First-principles data

With GGA-PBEsol, we obtain for In₂Al₂P₂AsSb in P1 (remark: doubtful) a ⟨ε_∞⟩ of 11.49 and a directionally averaged long-wavelength refractive index of 3.390.

Calculations on PtCu₂Ti in P4mm with GGA-PBEsol yield a D(E) averaged from about 0.2 eV below to about 0.2 eV above E_F of 0.763 states/eV per atom, a ⟨v_F⟩ of 3.320 10⁵ m/s, a G_VRH of 59.90 GPa, an E_VRH of 161.8 GPa, a C11 of 232.1 GPa and a C12 of 148.0 GPa.